Computed values

DFT-r2SCAN run on MoSi2 (I4/mmm), free-standing 1.81 nm thick (110) film, 8 atomic layers, with 5.6 O atoms/nm² adsorbed in an ordered layer on the top face, 300 K, current along [1-10] (remark: not checked against measurements) finished: ballistic conductance per unit width at E − E_F = -0.2 eV = 4.52 G₀/nm, ballistic conductance per unit width at E − E_F = -0.1 eV = 4.21 G₀/nm, ballistic conductance per unit width at E − E_F = +0.1 eV = 6.64 G₀/nm, ballistic conductance per unit width at E − E_F = +0.2 eV = 6.72 G₀/nm
PBEsol + Landauer transport run on C atom occupying an interstitial site at the asymmetric Σ23 (5 1̄4 3)/(5̄ 1̄3 6) interface between bcc Mo grains misoriented by 40.5°, rank 52 among 82 sites, lowest MLIP energy first, solute density 0.66 nm⁻² (remark: the same calculation in r2SCAN missed its lab check on pure metals' clean boundaries) finished: Δγ_GB (specific resistance change from the clean GB) = 0.045 fΩ m², RA product = 0.936 fΩ m², mean electron reflection probability for incidence from the (5 1̄4 3) grain = 54.3 %, mean electron reflection probability for incidence from the (5̄ 1̄3 6) grain = 53.8 %, ballistic Landauer conductance per unit area = 0.5772 ×10¹⁵ S/m²
r2SCAN+rVV10 run on Mg-doped, O-deficient anatase TiO₂ (1 Mg_Ti + 1 V_O in 16 f.u.), lowest in energy of the configurations tested, no applied stress, space group Pm (remark: not checked against measurements) finished: average Ti–ligand bond length = 1.931 Å, shortest nearest-neighbour bond length at Ti sites = 1.794 Å, Ti effective coordination number = 5.7, greatest distance of any Ti atom from its ideal site = 0.22 Å, average Mg–ligand bond length = 2.028 Å, shortest nearest-neighbour bond length at Mg sites = 1.963 Å
PBEsol ΔSCF on r2SCAN+rVV10 geometries run on pristine ruthenium (0001) substrate, surface Ru atom (bonded to H and 9 Ru; level with the adsorbate-free surface's top heavy atom; one of 2 alike) beside intact adsorbed Mo(NMe2)4, adsorbed at an areal density of 0.99/nm² (remark: its lab check passed, but had no case like this) finished: Ru 3d5/2 XPS peak position on a Fermi-referenced binding-energy scale calibrated with one measured line = 279.69 eV, Ru 3d5/2 binding energy shift relative to the substrate peak = -0.30 eV
HSE06 on r2SCAN geometries run on InGaZnO4 (R3m) with Si on 11.1% of the In sites (1.4×10²¹ cm⁻³), crystal with Ga and Zn in separate layers, periodic array of neutral dopants, at the undoped r2SCAN lattice, no spin-orbit coupling (remark: this method missed its lab check) finished: cc component of the optical mass tensor for undoped host bands rigidly filled to the same electron density = 0.534 m0, rigid-band optical mass m*_opt perpendicular to c of the undoped crystal at matched electron density = 0.424 m0
ωB97X-D3(BJ) run on gaseous FeI(CO)3⁺, quintet, cation of: tricarbonyliodoiron (remark: a ground state's spin is unsure) finished: energy of zero-point vibrations = 0.618 eV, harmonic frequency of the softest vibrational mode = 35 1/cm, largest harmonic wavenumber = 2335 1/cm
one-shot HSE06 on r2SCAN+rVV10 orbitals and geometries run on unsupported (001) nanosheet comprising 7 cationic layers of orthorhombic Pca21-HfO₂, bulk polarization along c, pristine surfaces, named by the polarization of the unrelaxed slab (remark: not checked against measurements; the film left that phase as it relaxed, and what it became depends on the search) finished: surface excess energy per unit area relative to the parent crystal, averaged over both sides = 1.449 J/m2, E_rel (reference: bulk monoclinic P21/c) = 410.3 meV per cation
ωB97M-V//ωB97X-D3(BJ) run on pre-reactive complex of the abstraction Al(C₂H₅)₃ + CH₃ → Al(CH₃CH)(C₂H₅)₂ + CH₄ in the gas phase, spin doublet (remark: not checked against measurements) finished: enthalpy at 298 K with respect to the infinitely separated reactants = -27.8 kJ mol⁻¹
HSE06 on r2SCAN geometries run on am-InGaZnO₄, O atom (bonded to 2 In, 1 Ga and 1 Zn; 3.34 Å from the defect) at an O vacancy holding one H (charge +1; as H on metal; the missing O was bonded to 1 In, 1 Ga and 1 Zn; nearest metals Ga at 2.0 Å, In at 2.3 Å, Zn at 2.5 Å, Ga at 2.8 Å and Ga at 3.2 Å) (remark: such values missed their lab check; a learned potential made the glass) finished: ¹⁷O QCC (C_Q) = -2.13 MHz
PBE0-D3(BJ)//ωB97X-D3(BJ) run on the gas-phase dissociation InH(OMe) → In(OMe) + H (remark: not checked against measurements) finished: bond dissociation energy at 0 K = 0.87 eV
CCSD(T) with measured sublimation enthalpies run on reaction Rh(EtCp)(chd)(g) + 13 NH3(g) → Rh(s) + 13 HCN(g) + 43/2 H2(g), chd: 1,3-cyclohexadiene finished: change in enthalpy on reaction, ΔH, at 298 K = 22.05 eV
HSE06 ΔSCF on r2SCAN geometries run on amorphous indium gallium oxide with an atomic In:Ga ratio of 1:5, O atom (of those within 4 Å) whose 1s level changes most at interstitial H (charge -1) (remark: not checked against measurements; a learned potential made the glass; some sites include a lasting rearrangement of the glass; most sites probably have a lower form) finished: 1-standard-deviation spread of the O 1s XPS chemical shift over 8 sites = 0.39 eV
r2SCAN+rVV10 run on pristine (0001) facet of α-phase Al₂O₃, surface O atom (bonded to 3 Al, and to Al of the adsorbate; 0.2 Å below the adsorbate-free surface's top heavy atom; one of 3 alike) beside intact adsorbed AlMe3, adsorbed at an areal density of 0.73/nm² (remark: at best metastable, as a reacted form is lower) finished: shortest O–Al bond = 1.78 Å, d_max(O–Al) = 2.01 Å, O(surface)-Al(adsorbate) bond distance = 1.91 Å
optB88-vdW//rev-vdW-DF2 run on Ta(NH₂)Cl₅ adsorbate on an ε-TaN(101̄1) slab with N termination (remark: the same calculation in rev-vdW-DF2 missed its lab check; some starts fell apart, so it may be short-lived) finished: energy of formation from Ta(s), HCl(g), NH₃(g) and H₂(g) = -8.08 eV
r2SCAN+rVV10 run on trimethylsilylated α-cristobalite SiO₂(101) (2.4 OSiMe3/nm², 2.4 OH/nm²), surface O atom (bonded to H and Si, and to B of the adsorbate; 3.3 Å below the adsorbate-free surface's top heavy atom) beside intact adsorbed BCl3, adsorbed at an areal density of 0.61/nm² (remark: one of several forms of this termination; at best metastable, as a reacted form is lower) finished: bond distance R(O–H) = 0.97 Å, bond distance R(O–Si) = 1.72 Å, O(surface)-B(adsorbate) bond distance = 1.61 Å
vdW-DF2 run on BuOH adsorbed on TiN(111), with a full layer of O in the places of the next N, and H on one O in three, associative (non-dissociative) adsorption at 1.08 nm⁻² (remark: not checked against measurements; an idealized termination) finished: adsorption energy, negative when adsorption is favourable = -0.80 eV
r2SCAN-D4//PBE0-D3(BJ) run on gas-phase reaction Ga(NEt2)3 → Ga(NHEt)(NEt2)2 + C2H4 (remark: not checked against measurements) finished: ΔH‡_298K for a single step = 254.9 kJ mol⁻¹
DFT-r2SCAN run on PbS (Fm3̄m), brittle cleavage parallel to the (110) crystallographic plane, interlayer spacing 2.11 Å at the cut, mixed Pb/S termination on both faces finished: unrelaxed separation energy at an opening displacement of 1.05 Å = 0.632 J/m2, unrelaxed separation energy at an opening displacement of 1.4 Å = 0.829 J/m2, unrelaxed separation energy at an opening displacement of 1.9 Å = 1.018 J/m2, unrelaxed separation energy at an opening displacement of 2.6 Å = 1.158 J/m2, unrelaxed separation energy at an opening displacement of 3.6 Å = 1.231 J/m2, ideal work of separation (rigid, fully separated) = 1.263 J/m2
PBE0-D3(BJ)//ωB97X-D3(BJ) run on gaseous GaMe3(SMe2), name: (dimethyl sulfide)trimethylgallium (remark: not checked against measurements) finished: IE_v = 8.58 eV, adiabatic ionization potential = 7.60 eV, EA_ad (anion is a loosely bound fragment complex) = 0.08 eV
RPBE run on CoSi₂/O/CoSi₂ stack (fluorite (111) leads, both Si-terminated, 14.7 O atoms/nm²), from the lower lead upward, close-packed rows aligned, the leads mutually twinned (remark: the same calculation in r2SCAN missed its lab check; an idealized interface; the parted faces rebuild) finished: work of separation at the weakest cut = 0.73 J/m2
r2SCAN on HSE06 geometries run on wurtzite OZn, Cu–vacancy defect pair (CuZn–VZn), charge +1, spin 2, about C1 symmetry, nucleus: O with 1 Cu at 1.94 Å and 3 Zn at 1.94 to 2.01 Å, 1.94 Å from the atom with the most spin (remark: the ground state is unsure; sensitive to the k-mesh) finished: eQV_zz/h at the ¹⁷O nucleus = 1.08 MHz, N↑ − N↓ in the atom's Voronoi cell = 0.103 electrons
r2SCAN-D4//ωB97X-D3(BJ) run on gas-phase oxidative addition Rh(C2H4)(acac) + H2O → RhH(C2H4)(acac)(OH), acac: acetylacetonate (remark: the same calculation in ωB97M-V missed its lab check on transition metals' reaction enthalpies; a species has a lower, rearranged form) finished: Δ_rH(298 K) = -61.4 kJ mol⁻¹
PBE0-D3(BJ)//ωB97X-D3(BJ) run on product complex of the gas-phase protolysis Ni(CH2CHCH2)Cp + HI → Ni(CH2CHCH2)I + CpH, spin singlet (remark: not checked against measurements) finished: enthalpy at 298 K with respect to the infinitely separated reactants = -65.9 kJ mol⁻¹
LAK on r2SCAN geometries run on InGaZnO₄ (space group R3m) doped with 1.4×10²¹ cm⁻³ Ge on 11.1% of the Ga sites, ordered uncharged dopants in a crystal with separate gallium and zinc layers, r2SCAN-optimized lattice of the undoped material, spin-orbit effects ignored (remark: not checked against measurements) finished: doping-induced valence band edge shift (aligned at the host cores) = -0.063 eV, valence-band-edge spectral weight after doping = 98 %, projection of the VBM state onto Ge = 0.1 %, E_C(doped) − E_C(undoped) with the host cores aligned = -0.129 eV, unfolded spectral weight of the conduction band minimum = 99 %, percentage contribution of germanium to the conduction band minimum (CBM) = 3.5 %